{"compound": "Sc(cyclo[C(CH2)CHCHCHCH])(MeCp) adsorbed on Sc/Si-terminated ScSi(010) (axes c < a < b)", "method": "rev-vdW-DF2", "r(Sc–H) within the adsorbate [Å]": 2.13}